First-principles data

Compound & Space group & Functional & Result \\
\hline
BaGa2GeS6 & P1 & r2SCAN+rVV10 & magnetization M 0.00 Bohr magnetons per atom \\
KNaAu2S4 & C2/m & hybrid DFT (HSE06) & E_f -0.56 eV atom⁻¹ \\